Ba₂Rh₃ [P-3m1, no. 164] was studied in r²SCAN+rVV10, where its E_exf per unit area equals 27.6 meV/Å^2, its energy of exfoliation equals 95 meV/atom, its single-layer electronic density of states at the Fermi energy equals 0.84 per eV per atom, its monolayer work function equals 2.17 eV and its overall nucleus-to-nucleus thickness of the 2D sheet equals 4.63 angstrom.

a (100)-oriented orthorhombic iron diselenide surface (outermost layer Se, subsurface Fe) was studied in r²SCAN, where its outward relaxation of surface Se atoms relative to the slab center equals -0.01 angstrom.

Interstitial N (Nᵢ) in beta-gallium mononitride was studied in HSE06, where its (+2/+1) double donor level above the valence band equals 0.28 eV, its (+2/+1) double donor level below the conduction band equals 2.72 eV, its (+1/0) donor level above the valence band equals 2.37 eV, its (+1/0) donor level below the conduction band equals 0.63 eV, its (0/-1) acceptor level above the valence band equals 2.65 eV and its (0/-1) acceptor level below the conduction band equals 0.35 eV.

Within r²SCAN with HSE06 band edges, a F-on-S substitution (F(S)) in CdZn₄S₅ [P3m1, no. 156] (1b position, (x, y, z) = (1/3, 2/3, 0.18), growth chemical potentials giving the defect its lowest E_form) is found to have a formation energy in the +1 charge state with the Fermi level at the valence band maximum of -0.79 eV and a formation energy in the -1 charge state with the Fermi level at the valence band maximum of 1.93 eV.

Within HSE06, a random alloy of Cu₂Zn₀.₀₈₃Mg₀.₉₁₇SiSe₄ [Pmn2₁, no. 31] is found to have a calculated Eg (with SOC) of 2.04 eV and a calculated band gap bowing parameter of 0.18 eV.

A N-on-S substitution (N(S)) in Sr₂ScGaS₅ [Cmc2₁, no. 36] (Wyckoff 4a (0, 0.05, 0.64), at the chemical potential limit that most favors the defect) was studied in r²SCAN with HSE06 band edges, where its defect formation energy E^f for a mid-gap Fermi level equals 2.17 eV.

Migration of the Na interstitial in zinc-blende ZnTe (q = +1) was studied in r²SCAN (remark: this method missed its lab check), where its three-dimensional diffusion barrier equals 0.91 eV.

Within r²SCAN, the (001) surface of alumotantite (aluminum orthotantalate) (outermost layer 2 O, subsurface AlTa, from the bulk band edges) is found to have an electron affinity of 4.21 eV.

Within r²SCAN, a (110)-oriented U₂Pt₂In surface [P4/mbm, no. 127] (outermost layer a half-occupied layer of In, subsurface U) is found to have a work function of 3.90 eV.

Within r²SCAN with HSE06 band edges, interstitial N in Ca4GeN4 [P21/c] is found to have a ZPL (h⁺ capture at q = 0) of 1.28 eV, an E_rel (h⁺ capture at q = 0) of 0.71 eV, a mean phonon energy Eph for capture of a hole by the 0 charge state of 67 meV, a lower bound on the electron–phonon coupling strength (Huang–Rhys S) for hole capture at defect charge 0 of 10.5, a classical NMP hole-capture barrier (initial charge state 0) of 0.12 eV and a luminescence peak if a centre of charge 0 captures a hole radiatively of 0.58 eV.

Migration of the K interstitial in rhombohedral yttrium oxide fluoride [R-3m, no. 166] (q = +1) was studied in HSE06, where its migration energy for two-dimensional diffusion in the (0 0 1) plane equals 2.52 eV.

Within HSE06, the complex formed by a Zr-on-Hf substitution and a Mg-on-Hf substitution (Zr(Hf)–Mg(Hf)) in monoclinic hafnium(IV) oxide (remark: the host may rearrange around Mg_Hf–Zr_Hf(+1); a lower state of Mg_Hf–Zr_Hf(+1) may be missing; the host may rearrange around Mg_Hf(+1)) is found to have an Eb (energy released on pairing) for (Mg(Hf)–Zr(Hf))⁺¹ from Mg(Hf)⁺¹ + Zr(Hf)⁰ of 0.21 eV.